magnesium cobalt copper oxide Mg2Co3CuO6 (Pm, #6) by HSE06 (remark: not the ground state; doubtful) → max. atomic spin moment ms 2.725 μB